Relaxed structures from a DFT study of these cases:
- solid Pb(C4H10NS)2 (C4H10NS has SMILES CN(C)CC[S-]); molecular crystal, an ordered model of a disordered crystal
- gaseous Pb(C4H10NS)2 (C4H10NS has SMILES CN(C)CC[S-]); an ordered model of a disordered crystal

They can include metastable forms, forms that only their symmetry keeps from distorting, and reference structures, such as a clean host or a free molecule. Many lattices were held, and may come from another functional.

The crystal (Pb(C4H10NS)2), relaxed in rev-vdW-DF2 with the lattice free:
{"group": "P2_12_12_1", "cell": {"a": 10.412, "b": 10.672, "c": 11.46}, "sites": [["C", "4a", 0.0789, 0.6658, 0.5504], ["C", "4a", 0.1004, 0.0879, 0.2182], ["C", "4a", 0.109, 0.8697, 0.2715], ["C", "4a", 0.151, 0.0261, 0.4186], ["C", "4a", 0.1808, 0.6386, 0.642], ["C", "4a", 0.203, 0.4114, 0.6336], ["C", "4a", 0.2141, 0.1494, 0.4525], ["C", "4a", 0.2232, 0.5198, 0.8182], ["H", "4a", 0.0032, 0.5981, 0.2606], ["H", "4a", 0.0075, 0.8636, 0.3013], ["H", "4a", 0.0473, 0.03, 0.4433], ["H", "4a", 0.0687, 0.5865, 0.4892], ["H", "4a", 0.1098, 0.7479, 0.4994], ["H", "4a", 0.11, 0.059, 0.1263], ["H", "4a", 0.1114, 0.8494, 0.1772], ["H", "4a", 0.1464, 0.1798, 0.2286], ["H", "4a", 0.1525, 0.4101, 0.5494], ["H", "4a", 0.1654, 0.7991, 0.3192], ["H", "4a", 0.1674, 0.2287, 0.4075], ["H", "4a", 0.1717, 0.465, 0.3095], ["H", "4a", 0.1776, 0.7133, 0.7083], ["H", "4a", 0.1794, 0.3245, 0.6807], ["H", "4a", 0.1824, 0.5963, 0.8712], ["H", "4a", 0.1919, 0.5849, 0.1172], ["H", "4a", 0.1956, 0.1639, 0.5463], ["H", "4a", 0.1962, 0.9488, 0.4677], ["H", "4a", 0.2064, 0.4297, 0.8624], ["H", "4a", 0.2222, 0.3612, 0.1008], ["N", "4a", 0.16, 0.5187, 0.7035], ["N", "4a", 0.1623, 0.9948, 0.2938], ["Pb", "4a", 0.0862, 0.9972, 0.748], ["S", "4a", 0.0777, 0.2026, 0.8856], ["S", "4a", 0.111, 0.8434, 0.9315]]}

A free molecule (8 C, 20 H, 2 N, 1 Pb and 2 S atoms), relaxed in rev-vdW-DF2:
33
pbc="F F F"
H 3.144 2.918 -1.519
H 3.581 1.791 -0.196
H 2.157 2.847 -0.019
H 3.165 0.824 -2.992
H 2.059 -0.516 -2.529
H 3.507 -0.163 -1.536
H -1.545 -2.653 3.595
H -0.403 -1.286 3.775
H 0.07 -2.718 2.812
H -3.17 -0.949 2.768
H -2.744 0.017 1.31
H -1.924 0.344 2.853
H -0.988 2.917 -1.954
H 0.325 3.51 -0.932
H -2.195 -0.944 -0.653
H -2.254 -2.641 -1.189
H 0.219 0.85 -2.481
H 1.16 2.309 -2.949
H -2.838 -2.69 1.169
H -1.174 -3.323 0.997
S -0.979 1.758 0.144
S 0.009 -1.846 -1.143
Pb 0.798 -0.126 0.693
N 1.902 1.189 -1.308
N -1.292 -1.414 1.867
C 2.738 2.248 -0.733
C 2.704 0.284 -2.14
C -0.767 -2.055 3.077
C -2.344 -0.45 2.219
C -0.179 2.595 -1.28
C -1.716 -1.932 -0.541
C 0.767 1.722 -2.087
C -1.792 -2.417 0.901
